DFT results

| Crystal | System | Method | Remark | ⁷¹Ga quadrupole coupling constant (C_Q) [MHz] | η (EFG) |
|---|---|---|---|---|---|
| amorphous InGaZnO4 quenched at 270 K/ps | Ga atom (bonded to 4 O; 3.03 Å from the defect) at interstitial H (charge -1; as a hydroxyl; nearest metals Ga at 2.5 Å, Zn at 2.6 Å, Ga at 2.6 Å, In at 2.8 Å and Ga at 3.0 Å) | r²SCAN | such values missed their lab check; a learned potential made the glass; metals trap two of the electrons, and in HSE06 such forms are almost never as stable as charge +1; includes a lasting rearrangement of the glass | 20.6 | 0.21 |